crystal & case & theory & result \\
\hline
ligand-exchange pathway from GeCl$_{4}$ + In(CH$_{3}$)$_{3}$ to GeCl$_{3}$CH$_{3}$ + In(CH$_{3}$)$_{2}$Cl in the gas phase & - & ωB97X-D3(BJ) & r_Ge–C (new bond in product 1) 1.92 Å; Mayer bond order between the newly bonded Ge and C atoms in the first product 1.09; net atomic charge of Ge in the first product by Hirshfeld partitioning 0.43 e; length of the newly formed In–Cl bond in the second product 2.36 Å; Mayer bond order between the newly bonded In and Cl atoms in the second product 0.92; In Hirshfeld charge (product 2) 0.62 e \\
activated complex through which Pt(CH$_{2}$CHCH$_{2}$)$_{2}$ and GeH$_{4}$ exchange ligands in the gas phase to form PtH(CH$_{2}$CHCH$_{2}$) and GeH$_{3}$CH$_{2}$CHCH$_{2}$ & singlet path, step 2 of 2 & ωB97X-D3(BJ) & r_Ge–C (bond formed during the reaction) 2.27 Å; Ge-C Mayer bond order (bond formed by the reaction) 0.70 \\